Calculated properties

Hf3Co2RhAl3 (P-62m) was studied in r2SCAN meta-GGA, where its relative change in magnetic moment per unit volumetric strain, (dM/M)/(dV/V) equals 3.10 and its bulk modulus −V(∂P/∂V) equals 152 GPa.

Ba6SrIn2 (C2/m) was studied in r2SCAN meta-GGA, where its relative change in magnetic moment per unit volumetric strain, (dM/M)/(dV/V) equals 0.31 and its bulk modulus −V(∂P/∂V) equals 12.0 GPa.

Within r2SCAN meta-GGA, Mn3ZnGa2 (P4/mmm) is found to have a relative change in magnetic moment per unit volumetric strain, (dM/M)/(dV/V) of 0.90 and a bulk modulus −V(∂P/∂V) of 86.8 GPa.

Within r2SCAN meta-GGA, YbNi (Pnma) is found to have a relative change in magnetic moment per unit volumetric strain, (dM/M)/(dV/V) of -0.91 and a bulk modulus −V(∂P/∂V) of 62.1 GPa.

Within r2SCAN meta-GGA, V10Ge6N (P-31m) is found to have a relative change in magnetic moment per unit volumetric strain, (dM/M)/(dV/V) of 8.04 and a bulk modulus −V(∂P/∂V) of 121 GPa.

Eu2O2(CN2) (P-3m1) was studied in r2SCAN meta-GGA, where its relative change in magnetic moment per unit volumetric strain, (dM/M)/(dV/V) equals 0.19 and its bulk modulus −V(∂P/∂V) equals 108 GPa.

Zr4V3Mn5 (Amm2) was studied in r2SCAN meta-GGA, where its relative change in magnetic moment per unit volumetric strain, (dM/M)/(dV/V) equals 2.11 and its bulk modulus −V(∂P/∂V) equals 76.4 GPa.

Within r2SCAN meta-GGA, Sc4Co2CuGa (R-3m) is found to have a relative change in magnetic moment per unit volumetric strain, (dM/M)/(dV/V) of 1.24 and a bulk modulus −V(∂P/∂V) of 93.5 GPa.